DFT results

MgRh5Hg2B2 (space group P4/mbm) by r²SCAN -> formation energy -0.21 eV/atom
Li2RhIr (space group Pnma) by r2SCAN+rVV10 -> density 9.84 g/cm³, energy above competing phases 36 meV/atom, cohesive energy 4.33 eV/atom, states at Fermi level 0.60 per eV per atom
Sr2ZrTiO6 (space group P21/c) by r2SCAN, of the electrons alone, at long wavelengths -> refractive index 2.200, birefringence 0.009
antifluorite Li2S (space group Fm-3m), gap: HSE06, wavelength: 589, thickness: 500 by r2SCAN with independent particles and HSE06's gap -> electronic permittivity by independent particles 3.76